DFT results

Compound & Case & Method & Remark & Result \\
\hline
SiH$_4$ adsorbed on H-terminated Ge(110), with one H on each top Ge atom & coverage 0.74 per nm², intact & r2SCAN+rVV10 & not checked against measurements & adsorption energy (negative if bound) -0.15 eV \\
atomic O adsorbed on bare WC(0001), ending in W & coverage 1.14 per nm² & r2SCAN+rVV10 & this method missed its lab check & adsorption energy (negative if bound) -7.75 eV; adsorption energy (against half a free O2 molecule) -4.91 eV \\
HCl adsorbed on aminated monoclinic HfO2(001), with 3.8 bridging NH2 and 3.8 bridging OH per nm² & coverage 0.95 per nm², intact & r2SCAN+rVV10 & not checked against measurements; the surface is metastable, as it has a lower form; at best metastable, as a reacted form is lower in r2SCAN+rVV10 & adsorption energy (negative if bound) -0.34 eV \\
C$_2$H$_2$* on Si-terminated NbSi$_2$(10$\bar{1}$2) & - & rev-vdW-DF2 & this method missed its lab check & adsorption energy (negative if bound) -2.67 eV; formation energy (against CH4(g) and H2(g)) 1.83 eV \\
CH$_2$CO_ads on ruthenium (10$\bar{1}$1) & - & rev-vdW-DF2 & this method missed its lab check & adsorption energy (negative if bound) -2.58 eV; formation energy (against CH4(g), H2O(g) and H2(g)) 1.29 eV \\
WO2 adsorbed on W(110) & - & rev-vdW-DF2 & this method missed its lab check & adsorption energy (negative if bound) -6.42 eV; formation energy (against W(s), H2O(g) and H2(g)) -2.10 eV \\
atomic O adsorbed on fluorinated anatase TiO2(001), with 4.7 terminal F per nm² & coverage 0.78 per nm² & RPBE-D3//r2SCAN+rVV10 & not checked against measurements; the real surface's reconstruction is left out & adsorption energy (negative if bound) -1.86 eV; adsorption energy (against half a free O2 molecule) 1.04 eV \\
TiCl$_4$ adsorbed on monolayer WS$_2$ (freestanding) & coverage 0.72 per nm², intact & HSE06-D3//r2SCAN+rVV10 & not checked against measurements & adsorption energy (negative if bound) -0.74 eV \\